First-principles data

single manganese adatom at a close-packed step of Ir(100) by r2SCAN+rVV10 -> energy at the lower step edge relative to the terrace -0.322 eV
isolated Nb adatom at the B-type step (triangular microfacet) on Cu(111) by PBEsol (remark: the adatom is metastable, as it's lower once it enters or rearranges the surface; functionals disagree on its spin) -> energy at the lower step edge relative to the terrace -1.178 eV
single Rh adatom at a type-A step edge (square microfacet) of Al(111) by r2SCAN+rVV10 (remark: the adatom is metastable, as it's lower once it enters or rearranges the surface) -> energy at the lower step edge relative to the terrace -1.270 eV
a single Au adatom at an A step (with a square microfacet) of Zr(0001) by RPBE (remark: the program warned about an electronic state; the slab's magnetism may be an artefact) -> energy at the lower step edge relative to the terrace -0.277 eV
isolated Sn adatom at the B-type step (triangular microfacet) on Au(111) by PBEsol -> energy at the lower step edge relative to the terrace -0.615 eV
a single Ti adatom at an A step (with a square microfacet) of Rh(111) by r2SCAN+rVV10 (remark: the slab's magnetism may be an artefact) -> energy at the lower step edge relative to the terrace -0.896 eV
single silver adatom at a close-packed step of V(110) by r2SCAN+rVV10 (remark: the program warned about an electronic state) -> energy at the lower step edge relative to the terrace -0.218 eV
isolated Au adatom at the B-type step (triangular microfacet) on Mg(0001) by RPBE (remark: the adatom is metastable, as it's lower once it enters or rearranges the surface) -> energy at the lower step edge relative to the terrace -0.610 eV
a single Hf adatom at a close-packed step of Ag(100) by r2SCAN+rVV10 (remark: the adatom is metastable, as it's lower once it enters or rearranges the surface) -> energy at the lower step edge relative to the terrace -0.634 eV
single Co adatom at a type-A step edge (square microfacet) of Re(0001) by r2SCAN+rVV10 (remark: functionals disagree on its spin) -> energy at the lower step edge relative to the terrace -0.901 eV
single indium adatom at a close-packed step of Nb(110) by r2SCAN+rVV10 (remark: the program warned about an electronic state; the slab's magnetism may be an artefact) -> energy at the lower step edge relative to the terrace -0.930 eV
a single Pt adatom at an A step (with a square microfacet) of Pd(111) by r2SCAN+rVV10 (remark: the adatom is metastable, as it's lower once it enters or rearranges the surface; the slab's magnetism may be an artefact) -> energy at the lower step edge relative to the terrace -1.088 eV
isolated Au adatom at the B-type step (triangular microfacet) on Zn(0001) by RPBE (remark: the adatom is metastable, as it's lower once it enters or rearranges the surface) -> energy at the lower step edge relative to the terrace -0.675 eV
single tantalum adatom at a close-packed step of Pt(100) by PBEsol (remark: the adatom is metastable, as it's lower once it enters or rearranges the surface) -> energy at the lower step edge relative to the terrace -0.488 eV